N on Se's site beside a vacancy of Se in the same plane in free-standing monolayer 2H-WSe2
functional: rev-vdW-DF2
remark: not checked against measurements
neutral defect formation energy referenced to N2 gas and solid Se: 3.67 eV

free-standing 2H-WS2 monolayer with Ge at the S site
functional: rev-vdW-DF2
remark: a lower bound, as the guest's own compounds aren't counted; not checked against measurements
formation energy of the neutral defect under W-rich conditions, with μ_Ge referenced to diamond-structure Ge: 2.25 eV
formation energy of the neutral defect under S-rich conditions, with μ_Ge referenced to diamond-structure Ge: 3.50 eV